According to DFT-LDA, the (100) surface plane of tetragonal LaGaAl₃ in I4mm, No. 107 (6.4 Å thin film) (remark: doubtful: it includes the strain energy of another functional's geometry) has an E_surf of 1.13 J/m².

According to HISS, the (100) surface plane of tetragonal SrAg₂GeSi in I4mm, No. 107 (6.6 Å thin film) (remark: doubtful: it includes the strain energy of another functional's geometry) has an E_surf of 0.99 J/m².

At the DFT (PBEsol) level, the (100) surface plane of tetragonal LaCoBN in P4/nmm, No. 129 (5.5 Å thin film) shows an E_surf of 2.05 J/m².

At the HSE06 hybrid DFT level, the (001) surface plane of tetragonal ScZr₄N₄ in I4/m, No. 87 (4.5 Å thin film) (remark: doubtful: it includes the strain energy of another functional's geometry) shows an E_surf of 1.55 J/m².

At the vdW-DF-cx level, the (001) surface of In2HfCl2Br4 in C2/m (6.0 Å film) (remark: doubtful: it includes the strain energy of another functional's geometry) shows an E_surf of 0.13 J/m².

At the DFT (PBEsol) level, the (100) surface plane of orthorhombic Cd₃Zn₂S₃Se₂ in Imm2, No. 44 (8.1 Å thin film) shows an E_surf of 0.39 J/m².

According to HSE06 hybrid DFT, the (100) surface of Sn2HgBi2 in P-1 (8.8 Å film) (remark: doubtful: it includes the strain energy of another functional's geometry) has an E_surf of 0.27 J/m².

According to optB88-vdW, the (010) surface plane of orthorhombic Ag₂GeTe₃ in Imm2, No. 44 (13.1 Å thin film) (remark: doubtful: it includes the strain energy of another functional's geometry) has an E_surf of 0.33 J/m².

According to DFT-LDA, the (110) surface plane of tetragonal CaYRh₂ in P4/mmm, No. 123 (4.8 Å thin film) (remark: doubtful: it includes the strain energy of another functional's geometry) has an E_surf of 1.38 J/m².

According to HSE06 hybrid DFT, the (110) surface plane of monoclinic BaMnAs₂O₈ in C2/m, No. 12 (8.9 Å thin film) (remark: not the ground state) has an E_surf of 0.87 J/m².

At the DFT (PBEsol) level, the (100) surface plane of tetragonal YMn₂B₂ in I4/mmm, No. 139 (5.1 Å thin film) shows an E_surf of 2.87 J/m².

At the DFT (PBEsol) level, the (100) surface plane of tetragonal Zn₄STe₃ in I-42m, No. 121 (14.7 Å thin film) shows an E_surf of 0.71 J/m².

At the PET-OMat-S (machine-learned potential) level, the (0001) surface plane of hexagonal Ba₃RhC₃N₃ in P6₃/m, No. 176 (11.5 Å thin film) shows an E_surf of 0.33 J/m².

According to r2SCAN meta-GGA, the (010) surface plane of orthorhombic TiV₂Mn in Immm, No. 71 (12.4 Å thin film) has an E_surf of 2.74 J/m².

At the PET-MAD-S 1.6 (machine-learned potential) level, the (010) surface of AgAlS2 in Pna21 (3.9 Å film) shows an E_surf of 0.46 J/m².

According to PET-OMAD-S (machine-learned potential), the (010) surface plane of monoclinic Cu₂CdSiSSe₃ in Cm, No. 8 (4.0 Å thin film) has an E_surf of 0.46 J/m².

According to HSE06 hybrid DFT, the (110) surface plane of orthorhombic SrMg₂Au in Cmcm, No. 63 (4.1 Å thin film) (remark: doubtful: it includes the strain energy of another functional's geometry) has an E_surf of 0.67 J/m².

According to HSE06 hybrid DFT, the (110) surface plane of tetragonal Li₂O in P4₂/mnm, No. 136 (12.1 Å thin film) has an E_surf of 0.70 J/m².

At the PET-OMat-S (machine-learned potential) level, the (010) surface of Au5Zn2Al2 in C2/m (8.7 Å film) shows an E_surf of 0.63 J/m².

According to PET-OMAD-S (machine-learned potential), the (001) surface plane of orthorhombic ScZr₂Co in Pnma, No. 62 (8.5 Å thin film) has an E_surf of 1.63 J/m².

At the r2SCAN meta-GGA level, the (100) surface plane of tetragonal V₂Pd in P4/nmm, No. 129 (5.9 Å thin film) (remark: doubtful) shows an E_surf of 2.19 J/m².

According to BEEF-vdW, the (010) surface plane of monoclinic CaY₅Se₆ in C2/m, No. 12 (6.0 Å thin film) (remark: doubtful: it includes the strain energy of another functional's geometry) has an E_surf of 0.94 J/m².

At the TM level, the (110) surface plane of monoclinic MgAuBiTe₃ in P2₁/m, No. 11 (7.8 Å thin film) (remark: doubtful: it includes the strain energy of another functional's geometry) shows an E_surf of 0.24 J/m².

According to PET-OMAD-S (machine-learned potential), the (110) surface plane of cubic Ti₃Ir in Fm-3m, No. 225 (6.6 Å thin film) has an E_surf of 2.03 J/m².